r²SCAN predicts that N at the coherent interface of Rh(111) with Ru(0001) (most stable site, one solute atom per 0.75 nm², matched at 1:1 surface cells, rotated by 0°, Ru strained by -0.6% and -0.6%) (remark: an idealized interface, with no sites tried inside the Ru) has a distance between the nitrogen solute and its closest rhodium neighbor of 1.99 angstrom, a Bader charge of the nitrogen solute of -0.92 e and a N solute Voronoi volume of 8.1 Å^3.
r²SCAN gives N segregated at the Σ5 (310)[001] symmetric tilt grain boundary in fcc Rh (lowest-energy site, one solute atom per 0.91 nm²) a distance between the nitrogen solute and its closest rhodium neighbor of 1.96 angstrom, a Bader charge of the nitrogen solute of -0.85 e and a N solute Voronoi volume of 9.8 Å^3.